formula & case & theory & remark & result \\
\hline
the gas-phase dissociative ionization e⁻ + SbH2(SMe) → SbH2 + SMe⁺ + 2 e⁻ & - & B2GP-PLYP-D3(BJ)//ωB97X-D3(BJ) & not checked against measurements & thermochemical reaction threshold ΔE(0 K) 11.47 eV \\
Cl-terminated ($\bar{1}$11) surface of monoclinic HfO$_{2}$ with 9.2 Cl atoms per nm² & reaction Hf(Me2amd)2* + 2 Cl* → Hf vacancy + HfCl2(Me2amd)2(g) (Me2amd = N,N'-dimethylacetamidinate) at a top Hf atom (originally bonded to 4 O and 3 Cl), 1.31 nm² cell & HSE06-D3(BJ)//r2SCAN+rVV10 & not checked against measurements; includes the strain of a crowded layer; may include a rearrangement of the surface & energy to desorb the etch product 2.37 eV \\
dissociative ionization of gaseous CF$_{2}$Br into CF$_{2}$ + Br⁺ + 2 e⁻ by electron impact & - & ωB97M-V//ωB97X-D3(BJ) & not checked against measurements & thermochemical reaction threshold ΔE(0 K) 12.98 eV \\
a free-standing (-111) film of 2 cation layers cut from monoclinic (P21/c) Hf0.5Zr0.5O2 & Hf and Zr in alternate planes, bare & r2SCAN+rVV10 & the same calculation in HSE06 missed its lab check; the k-mesh can miss a band edge & ionisation energy I from bulk E$_{v}$ at the face with higher E$_{vac}$ 7.05 eV; depth of the bulk valence band maximum below the lower of the two surface vacuum levels 6.99 eV \\
calcium-doped wurtzite ZnO (25% of cation sites) & (0001) film at 0% biaxial strain, one quasi-random Zn36Ca12O48 cell & DFT-PBEsol & not checked against measurements & k_t² 18.3 % \\
sinoite (disilicon dinitride oxide) & complex formed by a vacancy on the N sublattice and a F substitutional on O (V$_\text{N}$–F$_\text{O}$), charge -1, spin 1/2, about C1 symmetry & DD-PBE0 on HSE06 geometries & - & total fluorine spin population 0.02 electrons; total nitrogen spin population 0.20 electrons; total oxygen spin population 0.04 electrons; total silicon spin population 0.75 electrons \\
gaseous Mo(CO)4(PH3) & name: tetracarbonyl(phosphine)molybdenum & ωB97M-V without VV10//ωB97X-D3(BJ) & - & molecular dipole moment 4.73 D \\
single Sn atom on unsupported 1H-phase WSe$_{2}$ monolayer with one W atom removed & where it lands from above, in a periodic sheet of 80 atoms & HSE06+rVV10 on r2SCAN+rVV10 geometries & - & ε$_{HOMO}$ relative to E$_{vac}$ on the atom's side -5.10 eV; LUMO level, with the atom-side vacuum level as zero -4.34 eV \\